formula & space group & case & method & remark & principal ⁷³Ge hyperfine value (smallest in size) [MHz] & principal ⁷³Ge hyperfine value (middle in size) [MHz] & principal ⁷³Ge hyperfine value (largest in size) [MHz] \\
\hline
zincblende SiGe & #216 & Cu$_{\mathrm{Si}}$ defect, an ordered alloy, charge -2, spin 1/2, about Cs symmetry, nucleus: Ge with 1 Cu at 2.32 Å and 3 Si at 2.37 to 2.42 Å, 3.72 Å from the atom with the most spin, mean of 2 alike & HSE06 & the isotropic part lacks core polarization & -23.4 & -24.2 & -33.1 \\